Calculated properties

1. amorphous SiO2 with 4.1 OH per nm², bis(cyclopentadienyl)ruthenium adsorbed on a full inhibitor layer of (dimethylamino)trimethylsilane (bound by SiMe3(NMe2) + H* → SiC3H9* + C2H7N; 2.8 per nm²), less one molecule per cell,, 1.45 nm² cell, gas at 10 Pa: transition-state theory on HSE06-D3(BJ)//r²SCAN+rVV10 (remark: not checked against measurements; one patch of a glass that a learned potential made; the slab has a lower form; with estimated vibrations) log10 of the equilibrium fractional coverage by the intact molecule, ignoring reactions (250 °C) -5.7